First-principles data

[r2SCAN+rVV10] Na2AgF6 in P2_1/c, No. 14: atomic volume = 13.6 Å³ per atom
[r²SCAN] CsCr3As3 in P2_1/m, No. 11, no spin: heat of formation = -0.19 eV atom⁻¹
[r2SCANh] KLi3TiS4 in P-43m: calculated E_gap = 3.79 eV
[r²SCAN] CaV2O6 in C2/m, No. 12: calculated min. direct gap = 3.23 eV
[GGA-PBEsol] NbPdP8 in P-31c: heat of formation = -0.43 eV atom⁻¹
[GGA-PBE] Rh3As2 in P-4m2, No. 115: atomic volume = 15.8 Å³ per atom
[r2SCAN+rVV10] KBa2CrTe5 in Amm2 (remark: the magnetic order is undecided): maximum magnetic moment on an individual atom = 3.07 Bohr magnetons, saturation magnetization = 0.00 T, unsigned degree of spin polarisation at EF = 0.0 %, energy gain of the FM state over the most stable alternative spin configuration = -2 meV per magnetic atom
[r2SCAN+U+rVV10] NaFeCl4 in P2_12_12_1, No. 19: heat of formation = -1.39 eV atom⁻¹